DFT results

(CH3)3CN on Mo(111) was studied in rev-vdW-DF2, where its net Bader charge on the adsorbate equals -1.01 e, its work function change on adsorption (one adsorbate per 1.2 nm²) equals -0.61 eV and its highest harmonic wavenumber of the adsorbate equals 3000 cm-1.
An O atom (bonded to 1 H at 0.98 Å and 2 Hf at 2.11 to 2.12 Å; bonded to the added H; 6.4 Å into the amorphous HfO2 from the interface) at interstitial H (charge +1; 5.9 Å into the amorphous HfO2 from the interface) in a stack of a-HfO2-coated MoS2 monolayer was studied in PBEsol ΔSCF on HSE06+D3(BJ) geometries (remark: atoms' shifts narrowly missed their lab check; one small model of the interface), where its core-level O 1s binding-energy shift (relative to the mean line inside the amorphous HfO2 without the defect) equals 1.48 eV, its initial-state part of the O 1s shift (relative to the mean line inside the amorphous HfO2 without the defect) equals 0.79 eV and its final-state (screening) part of the O 1s shift (relative to the mean line inside the amorphous HfO2 without the defect) equals 0.69 eV.
Within GGA-PBEsol, a vacancy on Ga's site in gallium(III) nitride (charge -3) (remark: a lower structure may have been missed; this charge state may not be the stable one) is found to have a distance from the vacant site to N (the 3 nearest N) of 2.07 Å and a distance from the vacant site to N (the 4th nearest N) of 2.13 Å.
Within RPBE//rev-vdW-DF2, Rh(acac)3 on the H-covered Rh(111) surface (H coverage 7.6 nm⁻²) (1.57 nm² cell, acac: acetylacetonate) (remark: the same calculation in rev-vdW-DF2 missed its lab check on clean surfaces) is found to have an adsorption energy (negative if bound) of 1.92 eV and a change in adsorption energy from the clean surface (positive if weaker) of 0.37 eV.